BiSbSeTe₂, sheet by PBE => ionization potential 5.2 eV
rhombohedral GaInSc₂O₆ in R3, #146 by PBEsol => static dielectric constant 18
Bi2Se2Te, sheet by LDA => electron affinity 5.0 eV
rhombohedral Hg₂SeTe in R3m, #160, uniaxially strained by +2% along [0001] by PET-OMat-S (machine-learned potential) => volume 34 Å³ per atom
hexagonal BiAg₃ in P6̄m2, #187 by r²SCAN (remark: doubtful: it includes the strain energy of another functional's geometry) => energy relative to the Pm-3m structure 107.9 meV/atom
SnTaS₃Se, sheet, biaxial strain ε∥ = +1% by PW91 => density of states within about 0.2 eV of the Fermi level 0.348 states/eV per atom, energy relative to the unstrained cell 1.527 meV/atom, mean in-plane stress, positive in tension 0.677 N/m
monoclinic Ru₂GeSi in P2₁, #4, uniaxially strained by +1.5% along [010] by PBE => energy relative to the unstrained cell 1.473 meV/atom, uniaxial stress, positive in tension 2.215 GPa
orthorhombic Sn₂GeC in I2₁2₁2₁, #24, +3.6% (001) biaxial strain, out-of-plane dimension fixed by PBEsol => mean distance to the nearest neighbour 2.303 Å, shortest distance from Sn to its first shell of neighbours 2.279 Å, longest distance from Sn to its first shell of neighbours 2.829 Å
trigonal NbZrHfN₃ in P3m1, #156 by PET-OMat-S (machine-learned potential) => elastic constant C44 173.5 GPa, Poisson's ratio (Hill average) 0.294, longitudinal speed of sound in a polycrystal 6.573 km/s, transverse speed of sound in a polycrystal 3.548 km/s, elastic Debye temperature 520.6 K
orthorhombic TiSnSr₂O₆ in Pmm2, #25 by r²SCAN => formation energy -3.0 eV per atom
tetragonal GaAuSeTe in P4/mmm, #123 by PBEsol => density 8.873 g/cm³, mean distance to the nearest neighbour 2.788 Å, lattice constant a 3.985 Å, lattice constant c 5.576 Å, mean distance from the Au site to its 13 nearest neighbours 3.431 Å
monoclinic Si₃Ge₃N₈ in C2, #5 by PET-MAD-S 1.6 (machine-learned potential) => volume 10 Å³ per atom